Calculated properties

| formula | symmetry | system | method | remark | density of states within about 0.4 eV of the Fermi level [states/eV per atom] |
|---|---|---|---|---|---|
| Sc3PdCu8 | P3m1 | neutral Pd-on-Cu antisite (site 3 of 4), 36-atom cell | HISS | - | 0.438 |
| modified-fluorite RuO₂ | - | Se_Ru, x_Se = 12.5% | hybrid DFT (HSE06) | - | 0.230 |
| RuCoNi₂Si₈ | Fmmm | Zn_Ni, 1-in-4 replacement | DFT (r2SCAN) | - | 0.224 |
| Ru₅Ni₃ | P3m1 | Cu_Ru (site 2 of 5), x_Cu = 20% | DFT (r2SCAN) | doubtful: the cells may be in different spin or electronic states, so their differences needn't come from the stated change | 1.089 |